Relaxed structures from a DFT study of Sn on C's site next to interstitial H in C (Fd-3m)

They can include metastable forms and reference structures, such as a clean host or a free molecule. Learned potentials proposed many of the starting structures, and made any amorphous part.

A periodic cell (C255HSn, charge +1), relaxed in DD-r2SCAN (17.3% exact exchange):
257
Lattice="-7.0913 7.0913 7.0913 7.0913 -7.0913 7.0913 7.0913 7.0913 -7.0913" pbc="T T T"
C 6.202 6.21 -6.203
C 7.091 5.324 -5.319
C 6.209 4.443 -4.427
C 4.433 6.21 -4.434
C 6.2 7.977 -4.436
C 7.081 7.093 -3.555
C 3.541 3.56 -3.535
C 7.101 3.568 -3.534
C 5.317 5.324 -3.545
C 5.316 8.861 -3.547
C 2.657 2.66 -2.655
C 9.76 2.663 -2.655
C 4.433 4.443 -2.652
C 7.981 4.443 -2.655
C 2.672 6.208 -2.672
C 6.201 6.208 -2.66
C 4.432 7.977 -2.661
C 6.208 2.708 -2.608
C 3.542 1.775 -1.764
C 7.098 1.784 -1.752
C 10.64 1.771 -1.771
C 1.774 3.543 -1.774
C 8.865 3.547 -1.771
C 3.55 5.323 -1.775
C 7.085 5.322 -1.77
C 1.798 7.089 -1.799
C 5.316 7.092 -1.774
C 3.546 8.86 -1.771
C 1.77 10.635 -1.771
C 5.32 3.571 -1.746
C 2.654 0.885 -0.879
C 6.206 0.89 -0.878
C 9.758 0.886 -0.878
C 13.292 0.884 -0.886
C 4.433 2.664 -0.879
C 7.981 2.663 -0.876
C 11.524 2.651 -0.891
C 2.668 4.428 -0.891
C 6.2 4.445 -0.873
C 9.748 4.428 -0.888
C 0.936 6.2 -0.936
C 4.433 6.207 -0.886
C 7.963 6.202 -0.891
C 2.666 7.976 -0.891
C 6.199 7.978 -0.887
C 4.431 9.741 -0.878
C 0.889 9.751 -0.888
C 2.654 11.519 -0.876
C 0.872 13.299 -0.873
C 0.069 7.064 -0.07
C 3.543 0 0.004
C 7.089 0.002 0.003
C 10.639 0.002 0.003
C 14.175 0.001 0.006
C 1.774 1.769 0.002
C 5.317 1.774 0.004
C 8.865 1.771 0.004
C 12.408 1.768 -0.001
C 3.549 3.543 0.002
C 7.086 3.547 0.005
C 10.633 3.536 -0.003
C 1.792 5.31 -0.011
C 5.317 5.325 0.006
C 8.849 5.308 -0.004
C 3.549 7.092 -0.001
C 7.082 7.09 -0.001
C 1.781 8.866 -0.003
C 5.315 8.86 0.003
C 3.546 10.635 0.004
C 0.009 10.651 -0.004
C 2.659 -0.884 0.888
C 6.2 -0.882 0.887
C 9.749 -0.882 0.886
C 0.884 0.885 0.887
C 4.431 0.886 0.888
C 7.975 0.885 0.887
C 11.523 0.885 0.887
C 2.667 2.65 0.886
C 6.201 2.658 0.888
C 9.745 2.651 0.888
C 0.922 4.395 0.88
C 4.432 4.433 0.887
C 7.966 4.424 0.889
C 2.667 6.203 0.882
C 6.199 6.207 0.888
C 0.907 7.979 0.885
C 4.432 7.977 0.887
C -0.864 9.776 0.893
C 2.666 9.755 0.888
C 0.893 11.534 0.889
C 0.045 5.272 1.744
C 3.551 -1.766 1.772
C 7.081 -1.764 1.771
C 10.635 -1.765 1.774
C 1.771 0.001 1.771
C 5.316 0.001 1.771
C 8.862 0.001 1.771
C 12.407 0.001 1.771
C -0.002 1.77 1.771
C 3.548 1.769 1.771
C 7.084 1.766 1.772
C 10.635 1.768 1.772
C 1.789 3.528 1.768
C 5.316 3.546 1.772
C 8.837 3.519 1.775
C 3.547 5.319 1.771
C 7.084 5.317 1.773
C 1.784 7.093 1.771
C 5.316 7.092 1.771
C 0.069 8.933 1.8
C 3.549 8.865 1.772
C -1.771 10.651 1.775
C 1.798 10.662 1.775
C 2.672 -2.647 2.656
C 9.745 -2.646 2.661
C 0.884 -0.883 2.657
C 4.433 -0.885 2.654
C 7.976 -0.884 2.656
C 2.657 0.886 2.655
C 6.202 0.884 2.654
C 9.75 0.884 2.656
C 7.964 2.645 2.656
C 0.886 2.657 2.654
C 4.431 2.66 2.655
C 11.518 2.651 2.661
C -0.894 4.422 2.653
C 2.661 4.432 2.654
C 6.2 4.433 2.657
C 9.7 4.381 2.663
C 0.895 6.211 2.653
C 4.431 6.209 2.655
C 7.965 6.2 2.664
C 2.667 7.982 2.661
C 6.199 7.975 2.657
C -2.653 9.776 2.683
C 0.936 9.8 2.663
C -0.711 8.189 2.836
C 1.774 -1.769 3.54
C 5.317 -1.774 3.539
C 8.866 -1.768 3.542
C 3.543 -0.001 3.537
C 7.091 0 3.539
C 10.642 0.001 3.539
C 1.766 1.772 3.538
C 5.319 1.774 3.537
C 8.861 1.768 3.541
C -0.003 3.544 3.543
C 7.087 3.543 3.54
C 3.545 3.551 3.538
C 1.773 5.32 3.543
C 5.316 5.327 3.536
C 3.547 7.093 3.545
C 7.084 7.091 3.546
C 5.317 8.858 3.539
C 10.625 3.525 3.554
C -1.803 5.272 3.592
C 8.84 5.307 3.557
C -3.616 7.064 3.616
C 0.045 7.12 3.592
C -1.747 8.933 3.616
C 1.792 8.875 3.554
C 4.433 -2.667 4.421
C 7.981 -2.664 4.421
C 2.653 -0.889 4.418
C 6.209 -0.892 4.421
C 0.867 0.886 4.414
C 4.433 0.884 4.416
C 7.984 0.884 4.421
C 9.745 2.649 4.436
C -0.892 2.657 4.432
C 2.653 2.664 4.421
C 6.206 2.664 4.418
C 0.882 4.435 4.428
C 4.431 4.45 4.414
C 7.965 4.427 4.437
C -0.894 6.211 4.442
C 2.661 6.209 4.432
C 6.2 6.207 4.431
C 4.432 7.977 4.431
C -2.667 4.395 4.469
C -4.483 6.2 4.483
C -2.661 7.979 4.454
C 0.922 7.984 4.469
C 5.32 -3.572 5.293
C 3.541 -1.783 5.304
C 7.101 -1.784 5.296
C 1.735 -0.009 5.282
C 5.32 -0.003 5.304
C -0.009 1.772 5.313
C 3.545 1.772 5.284
C 7.1 1.776 5.304
C -1.779 3.528 5.336
C 1.769 3.548 5.316
C 5.326 3.582 5.282
C -3.558 5.31 5.339
C -0.003 5.32 5.32
C 3.545 5.326 5.313
C 7.087 5.324 5.321
C -5.345 7.089 5.345
C -1.776 7.093 5.331
C 1.789 7.096 5.336
C 5.316 7.092 5.318
C 2.596 0.85 6.143
C 4.467 2.721 6.143
C 7.981 -4.443 6.2
C 6.208 -2.71 6.155
C 4.438 -0.91 6.179
C 6.227 0.879 6.179
C 0.874 2.664 6.2
C -0.892 4.432 6.207
C 2.653 4.443 6.2
C 6.206 4.445 6.2
C -2.664 6.203 6.213
C 0.886 6.209 6.207
C 4.431 6.209 6.204
C 5.344 -1.844 7.022
C 3.479 -0.052 7.026
C 5.369 1.838 7.026
C 7.098 -3.566 7.08
H 3.576 1.741 7.123
C 1.737 1.772 7.091
C -0.009 3.551 7.092
C 3.545 3.58 7.091
C -5.321 5.323 7.096
C -1.776 5.319 7.094
C 1.766 5.326 7.092
C 5.319 5.327 7.09
C 4.167 1.15 7.714
C 6.381 -1.063 7.766
C 6.206 -4.441 7.973
C 4.43 -2.682 7.976
C 2.632 -0.91 7.984
C 0.87 0.884 7.979
C -0.892 2.66 7.977
C 2.596 2.721 8.014
C -2.66 4.433 7.978
C 0.867 4.45 7.978
C 4.433 4.447 7.979
Sn 5.29 0.028 8.836
C 5.316 -3.558 8.862
C 3.475 -1.844 8.891
C 1.757 -0.003 8.867
C -0.009 1.774 8.865
C 3.479 1.838 8.916
C -1.775 3.546 8.863
C 1.735 3.582 8.873
C -2.659 2.658 9.748
C -0.89 4.433 9.747
C 2.632 0.879 9.774
C 0.872 2.664 9.753
C 4.22 -1.063 9.927
C 1.757 1.776 10.647
C -3.542 3.547 10.632
C -0.007 3.543 10.633
C 0.874 0.884 11.531
C -0.891 2.645 11.51
C -0.005 1.768 12.408

A periodic cell (C255HSn, net moment 1 μB), relaxed in DD-r2SCAN (17.3% exact exchange):
257
Lattice="-7.0913 7.0913 7.0913 7.0913 -7.0913 7.0913 7.0913 7.0913 -7.0913" pbc="T T T"
C 6.204 6.216 -6.203
C 7.097 5.337 -5.317
C 6.214 4.462 -4.422
C 4.432 6.216 -4.432
C 6.199 7.978 -4.436
C 7.08 7.096 -3.556
C 3.547 3.59 -3.514
C 7.1 3.569 -3.536
C 5.318 5.337 -3.538
C 3.548 7.095 -3.549
C 5.316 8.861 -3.544
C 2.661 2.669 -2.655
C 7.979 4.439 -2.656
C 2.669 6.213 -2.667
C 6.2 6.213 -2.658
C 4.431 7.979 -2.657
C 2.652 9.74 -2.653
C 6.206 2.704 -2.614
C 4.432 4.46 -2.639
C 3.544 1.777 -1.767
C 7.096 1.78 -1.755
C 1.774 3.546 -1.774
C 8.86 3.536 -1.775
C 3.549 5.333 -1.766
C 7.08 5.319 -1.772
C 1.792 7.092 -1.793
C 5.317 7.096 -1.77
C 3.545 8.86 -1.768
C 1.771 10.637 -1.77
C 5.318 3.571 -1.747
C 2.657 0.886 -0.881
C 6.203 0.889 -0.88
C 9.757 0.885 -0.878
C 0.892 2.648 -0.892
C 11.524 2.645 -0.894
C 4.431 2.664 -0.879
C 7.975 2.656 -0.878
C 2.667 4.432 -0.888
C 6.197 4.44 -0.873
C 9.741 4.407 -0.895
C 4.431 6.212 -0.88
C 7.955 6.193 -0.893
C 2.663 7.978 -0.888
C 6.202 7.979 -0.885
C 4.432 9.74 -0.875
C 0.889 9.76 -0.883
C 2.656 11.523 -0.878
C -0.005 0.004 0.004
C 3.546 0.002 0.003
C 7.087 0.002 0.002
C 10.639 0.004 0.003
C 1.777 1.769 0.001
C 5.313 1.771 0.004
C 8.862 1.767 0.004
C 12.409 1.767 -0.003
C 3.548 3.544 0.003
C 7.075 3.535 0.006
C 10.631 3.526 -0.005
C 1.789 5.312 -0.008
C 5.316 5.325 0.008
C 8.819 5.271 -0.001
C 3.547 7.094 0.002
C 7.085 7.089 -0.001
C 1.777 8.868 -0.001
C 5.317 8.86 0.005
C 0.03 10.682 0.003
C 2.664 -0.879 0.887
C 6.198 -0.882 0.888
C 9.747 -0.878 0.887
C 0.887 0.887 0.887
C 4.431 0.885 0.888
C 7.972 0.884 0.889
C 11.522 0.885 0.887
C 2.669 2.649 0.888
C 9.741 2.645 0.888
C 6.194 2.652 0.889
C 0.925 4.389 0.883
C 4.431 4.433 0.889
C 7.948 4.404 0.888
C 2.664 6.204 0.885
C 6.201 6.206 0.889
C 0.9 7.981 0.888
C 4.433 7.977 0.887
C -0.834 9.834 0.892
C 2.665 9.755 0.887
C 0.906 11.551 0.888
C 0.048 5.263 1.742
C 3.552 -1.767 1.772
C 7.08 -1.762 1.771
C 10.634 -1.757 1.775
C 1.775 0.004 1.772
C 5.315 0.001 1.773
C 8.859 0.003 1.774
C 12.407 0.005 1.772
C 0 1.77 1.772
C 3.549 1.769 1.773
C 7.079 1.764 1.776
C 10.633 1.767 1.774
C 1.792 3.525 1.769
C 5.314 3.545 1.774
C 8.831 3.511 1.777
C 3.546 5.319 1.773
C 7.084 5.315 1.772
C 1.78 7.093 1.772
C 5.317 7.092 1.77
C 0.058 8.93 1.798
C 3.548 8.863 1.769
C -1.758 10.687 1.789
C 1.797 10.663 1.773
C 4.433 9.744 2.65
C 2.672 -2.651 2.652
C 9.744 -2.636 2.664
C 0.886 -0.878 2.656
C 4.433 -0.885 2.656
C 7.972 -0.881 2.66
C 2.659 0.887 2.658
C 6.197 0.884 2.66
C 9.747 0.886 2.66
C 7.959 2.642 2.66
C 11.518 2.648 2.663
C 0.888 2.655 2.657
C 4.43 2.659 2.66
C -0.893 4.417 2.654
C 2.661 4.429 2.658
C 6.2 4.434 2.659
C 9.698 4.374 2.663
C 0.893 6.208 2.654
C 4.432 6.21 2.654
C 7.975 6.203 2.658
C 2.664 7.98 2.659
C 6.204 7.975 2.653
C -2.655 9.834 2.713
C 0.93 9.795 2.662
C -0.721 8.158 2.826
C 1.773 -1.772 3.536
C 5.316 -1.776 3.54
C 8.863 -1.762 3.544
C 3.543 -0.002 3.541
C 7.085 0.002 3.546
C 1.769 1.771 3.543
C 5.315 1.773 3.546
C 8.856 1.767 3.547
C -0.002 3.542 3.545
C 3.546 3.549 3.544
C 7.083 3.544 3.545
C 1.773 5.32 3.544
C 5.316 5.33 3.536
C 3.547 7.093 3.543
C 5.32 8.855 3.534
C 3.55 10.627 3.531
C 10.624 3.521 3.556
C -1.805 5.263 3.595
C 8.843 5.308 3.554
C 0.043 7.12 3.59
C -1.749 8.93 3.605
C 1.789 8.871 3.551
C 4.432 -2.688 4.404
C 7.981 -2.661 4.422
C 2.651 -0.898 4.411
C 6.203 -0.888 4.431
C 0.864 0.884 4.411
C 4.428 0.885 4.429
C 7.976 0.887 4.43
C -0.89 2.655 4.435
C 2.657 2.659 4.432
C 6.199 2.668 4.427
C 0.883 4.434 4.43
C 7.966 4.43 4.436
C 4.432 4.454 4.415
C -0.893 6.208 4.44
C 2.66 6.211 4.431
C 6.204 6.211 4.427
C -2.659 7.981 4.447
C 4.433 7.976 4.427
C 2.666 9.747 4.431
C -2.664 4.389 4.472
C 0.921 7.979 4.468
C 5.321 -3.58 5.287
C 3.543 -1.821 5.274
C 7.098 -1.783 5.299
C 1.727 -0.012 5.274
C 5.306 0.001 5.321
C -0.004 1.771 5.316
C 3.547 1.768 5.313
C 7.089 1.781 5.317
C -1.778 3.525 5.34
C 1.771 3.549 5.318
C 5.316 3.587 5.287
C -3.555 5.312 5.336
C -0.003 5.32 5.32
C 3.544 5.331 5.312
C 7.088 5.329 5.319
C -5.341 7.092 5.339
C -1.775 7.093 5.327
C 1.788 7.096 5.335
C 5.318 7.094 5.315
C 3.548 8.859 5.317
C 2.6 0.837 6.147
C 6.207 -2.718 6.154
C 4.423 -0.951 6.157
C 8.018 -0.885 6.161
C 6.203 0.903 6.207
C 0.885 2.659 6.204
C 4.446 2.734 6.161
C -0.889 4.429 6.208
C 2.653 4.452 6.2
C 6.208 4.455 6.2
C -6.215 6.213 6.216
C -2.662 6.204 6.211
C 0.884 6.211 6.207
C 4.431 6.213 6.202
C 3.336 -0.272 6.883
C 5.344 -1.858 7.02
C 7.146 -0.022 7.034
C 7.1 -3.57 7.079
C 1.766 1.768 7.094
C 5.371 1.952 7.058
C -3.544 3.544 7.095
C -0.003 3.549 7.093
C 3.537 3.587 7.084
C -5.313 5.333 7.096
C -1.774 5.319 7.093
C 1.765 5.331 7.091
C 5.319 5.335 7.09
H 3.716 0.998 7.263
C 6.387 -1.083 7.773
C 4.378 1.39 7.925
C 6.207 -4.443 7.973
C 4.428 -2.692 7.975
C 2.61 -0.951 7.97
C 0.882 0.885 7.975
C -0.887 2.659 7.977
C 2.614 2.734 7.993
C -2.658 4.433 7.978
C 0.868 4.454 7.979
C 4.432 4.459 7.979
Sn 5.25 -0.001 8.797
C 5.316 -3.563 8.863
C 3.473 -1.858 8.891
C 1.774 0.001 8.853
C -0.001 1.773 8.862
C 3.511 1.952 8.918
C -1.773 3.545 8.861
C 1.74 3.587 8.863
C 2.66 0.903 9.75
C 0.88 2.668 9.746
C -0.888 4.434 9.747
C 4.226 -1.083 9.934
C -0.001 0.002 10.632
C 1.77 1.781 10.636
C -0.003 3.544 10.63
C 3.487 -0.022 10.693
C 0.883 0.887 11.523
C -0.887 2.642 11.506
C 2.614 -0.885 11.566
C 0 1.767 12.403
C -0.887 0.886 13.294

A periodic cell (C255HSn, charge -1), relaxed in DD-r2SCAN (17.3% exact exchange):
257
Lattice="-7.0913 7.0913 7.0913 7.0913 -7.0913 7.0913 7.0913 7.0913 -7.0913" pbc="T T T"
C 6.206 6.219 -6.203
C 7.101 5.341 -5.316
C 6.216 4.469 -4.419
C 4.433 6.219 -4.43
C 6.201 7.979 -4.434
C 7.083 7.097 -3.552
C 3.548 3.601 -3.505
C 7.099 3.569 -3.536
C 5.32 5.341 -3.535
C 3.548 7.097 -3.547
C 5.317 8.861 -3.543
C 2.662 2.671 -2.655
C 7.98 4.439 -2.656
C 2.667 6.215 -2.665
C 6.202 6.215 -2.655
C 4.432 7.979 -2.656
C 2.652 9.739 -2.652
C 6.205 2.702 -2.618
C 4.431 4.467 -2.633
C 3.544 1.777 -1.769
C 7.094 1.779 -1.757
C 1.774 3.546 -1.773
C 8.86 3.533 -1.775
C 3.549 5.337 -1.762
C 7.083 5.32 -1.769
C 5.318 7.097 -1.768
C 3.545 8.86 -1.767
C 1.771 10.638 -1.771
C 5.317 3.572 -1.747
C 2.657 0.887 -0.882
C 6.201 0.888 -0.882
C 9.756 0.884 -0.879
C 0.892 2.648 -0.892
C 11.523 2.644 -0.895
C 4.43 2.664 -0.88
C 7.972 2.653 -0.88
C 2.665 4.434 -0.887
C 6.196 4.439 -0.873
C 9.739 4.401 -0.897
C 4.431 6.214 -0.878
C 7.96 6.19 -0.889
C 2.662 7.978 -0.887
C 4.433 9.741 -0.875
C 0.889 9.762 -0.882
C -0.003 0.006 0.004
C 3.547 0.003 0.003
C 7.085 0.002 0.001
C 10.638 0.005 0.003
C 1.777 1.769 0
C 5.311 1.77 0.004
C 8.86 1.766 0.003
C 12.41 1.767 -0.003
C 3.547 3.545 0.003
C 7.069 3.529 0.007
C 10.629 3.523 -0.006
C 1.786 5.313 -0.007
C 5.316 5.324 0.008
C 8.812 5.259 0.005
C 3.547 7.094 0.003
C 7.089 7.088 -0.001
C 1.776 8.869 -0.001
C 5.319 8.86 0.004
C 0.039 10.693 0.004
C 2.666 -0.877 0.887
C 6.197 -0.881 0.888
C 9.746 -0.876 0.888
C 0.888 0.888 0.888
C 4.43 0.885 0.889
C 7.97 0.884 0.889
C 11.522 0.886 0.887
C 2.669 2.649 0.889
C 6.19 2.649 0.889
C 9.74 2.644 0.888
C 0.922 4.391 0.884
C 4.43 4.433 0.889
C 7.94 4.393 0.886
C 2.662 6.204 0.885
C 6.202 6.205 0.888
C 0.896 7.982 0.887
C 4.433 7.976 0.886
C 2.664 9.755 0.886
C -0.823 9.852 0.889
C 0.911 11.558 0.887
C 0.041 5.267 1.742
C 3.552 -1.767 1.772
C 7.079 -1.76 1.771
C 10.634 -1.753 1.776
C 1.777 0.006 1.774
C 5.313 0 1.774
C 8.858 0.004 1.775
C 12.408 0.007 1.773
C 0.001 1.77 1.773
C 3.549 1.769 1.775
C 7.076 1.762 1.776
C 10.632 1.767 1.774
C 1.791 3.526 1.77
C 5.312 3.543 1.775
C 8.828 3.508 1.776
C 3.545 5.319 1.773
C 7.083 5.311 1.771
C 1.777 7.093 1.771
C 5.318 7.092 1.769
C 0.053 8.928 1.796
C 3.548 8.861 1.766
C -1.754 10.699 1.793
C 1.797 10.663 1.773
C 4.433 9.74 2.646
C 2.672 -2.652 2.652
C 9.743 -2.631 2.667
C 0.889 -0.877 2.658
C 4.432 -0.886 2.658
C 7.97 -0.879 2.661
C 2.661 0.887 2.661
C 6.196 0.883 2.662
C 9.746 0.886 2.661
C 7.958 2.64 2.661
C 11.518 2.648 2.663
C 0.89 2.655 2.66
C 4.429 2.659 2.662
C -0.894 4.418 2.653
C 2.661 4.429 2.659
C 6.198 4.433 2.658
C 9.698 4.371 2.662
C 0.889 6.208 2.653
C 4.432 6.21 2.653
C 7.976 6.201 2.654
C 2.663 7.979 2.657
C 6.206 7.974 2.652
C 0.927 9.793 2.66
C -2.658 9.852 2.724
C -0.731 8.145 2.816
C 1.775 -1.771 3.538
C 5.315 -1.78 3.539
C 8.862 -1.76 3.545
C 3.543 -0.004 3.545
C 7.083 0 3.548
C 1.771 1.77 3.548
C 5.313 1.772 3.549
C 8.854 1.767 3.548
C -0.002 3.542 3.545
C 3.545 3.548 3.547
C 7.082 3.543 3.545
C 1.771 5.32 3.543
C 5.315 5.331 3.535
C 3.546 7.093 3.541
C 1.787 8.87 3.55
C 5.32 8.853 3.532
C 3.551 10.62 3.525
C 10.623 3.52 3.556
C -1.805 5.267 3.588
C 8.843 5.307 3.551
C 0.038 7.12 3.585
C -1.751 8.928 3.6
C 4.43 -2.698 4.395
C 7.98 -2.661 4.422
C 2.655 -0.901 4.416
C 6.199 -0.89 4.432
C 0.87 0.881 4.417
C 4.429 0.883 4.436
C 7.973 0.887 4.432
C -0.888 2.655 4.437
C 2.661 2.656 4.44
C 6.198 2.669 4.428
C 0.883 4.433 4.43
C 7.967 4.431 4.435
C 4.432 4.458 4.414
C -0.895 6.208 4.437
C 2.659 6.211 4.43
C 6.205 6.212 4.426
C -2.66 7.982 4.443
C 4.433 7.975 4.426
C 2.665 9.744 4.428
C -2.663 4.391 4.469
C 0.917 7.978 4.464
C 5.321 -3.584 5.284
C 3.55 -1.832 5.268
C 7.095 -1.785 5.299
C 1.742 -0.009 5.289
C 5.3 -0.007 5.326
C 8.881 0.001 5.3
C 0.001 1.77 5.319
C 3.555 1.766 5.328
C 7.085 1.781 5.32
C -1.777 3.526 5.338
C 1.773 3.548 5.32
C 5.316 3.593 5.286
C -3.554 5.313 5.333
C -0.004 5.32 5.318
C 3.543 5.333 5.311
C 7.089 5.332 5.318
C -1.776 7.093 5.324
C 1.787 7.097 5.334
C 5.319 7.095 5.314
C 3.547 8.857 5.316
C 6.206 -2.72 6.154
C 4.402 -0.968 6.153
C 8.014 -0.884 6.163
C 2.628 0.818 6.175
C -0.886 0.887 6.208
C 6.195 0.904 6.211
C 0.893 2.656 6.208
C 4.448 2.743 6.159
C -4.434 4.434 6.212
C -0.888 4.429 6.208
C 2.653 4.455 6.2
C 6.211 4.461 6.199
C -6.212 6.215 6.214
C -2.662 6.204 6.209
C 0.883 6.212 6.206
C 4.432 6.215 6.202
C 3.352 -0.289 6.899
C 5.342 -1.861 7.015
C 7.139 -0.021 7.035
C 7.1 -3.571 7.078
C 1.781 1.766 7.102
C 5.373 1.986 7.062
C -3.544 3.545 7.094
C 0 3.548 7.092
C 3.537 3.593 7.084
C -5.309 5.337 7.096
C -1.774 5.319 7.092
C 1.764 5.333 7.091
C 5.32 5.338 7.09
H 3.823 0.866 7.37
C 6.378 -1.081 7.776
C 2.606 -0.968 7.949
C 6.207 -4.444 7.974
C 4.426 -2.694 7.973
C 0.889 0.883 7.976
C 4.411 1.489 7.959
C -0.885 2.658 7.976
C 2.611 2.743 7.995
C -2.658 4.433 7.977
C 0.867 4.458 7.979
C 4.434 4.465 7.981
C 1.779 -0.007 8.847
Sn 5.204 0.017 8.751
C 5.315 -3.564 8.862
C 3.468 -1.861 8.889
C 0.002 1.772 8.86
C 3.515 1.986 8.921
C -1.772 3.543 8.859
C 1.738 3.593 8.863
C 2.664 0.904 9.742
C 0.881 2.669 9.745
C -0.889 4.433 9.745
C 4.228 -1.081 9.925
C 0.001 0 10.63
C 1.773 1.781 10.632
C -0.002 3.543 10.629
C 3.488 -0.021 10.686
C 0.885 0.887 11.52
C -0.886 2.64 11.505
C 2.616 -0.884 11.561
C 1.753 0.001 12.428
C 0.001 1.767 12.401
C -0.886 0.886 13.293
